formula  symmetry  system  theory  result
NbCu2  P6/mmm  (11-20) slab, 6.4 Å thick film  HSE12s+SOC  near-Fermi-level density of states (DOS, window half-width ≈ 0.2 eV) 0.634 states/eV per atom
CaPtH4  Immm  (110) slab, 12.0 Å thick film  GGA-PBEsol  electron affinity 3.95 eV
HfSn3S2Se6  P2/m  P-for-S substitution, on 1 of 4 sublattice sites  HSE06+D3(BJ)  theoretical largest energy gap near the Fermi level 0.220 eV; theoretical gap between the highest occupied and lowest unoccupied levels 0.220 eV; total spin magnetic moment of the cell 1 μ_B; highest spin moment of any atom 0.468 μ_B
HgSiS  Pmn2_1  -  r²SCAN  atomic volume 23.6 Å³ per atom
Sc3Si5  P31m  neutral Si vacancy defect (6-fold site), 24-atom host supercell, Sc-rich regime  GGA-PBEsol  formation enthalpy -0.12 eV
ZrWN2  P-6  -  r²SCAN  atomic volume 11.8 Å³ per atom
Sc4AsSe3  I4/mmm  Sb substituting for As, 1 in 4  HSE12  near-Fermi-level density of states (DOS, window half-width ≈ 0.4 eV) 0.346 states/eV per atom
Ge6SSe4Te  P1  neutral Se antisite on the Ge site (site 6 of 6), simulation box of 24 atoms  GGA-PBEsol  average outward breathing displacement of the defect's nearest neighbours 0.120 Å; maximum atomic displacement in the host lattice 0.356 Å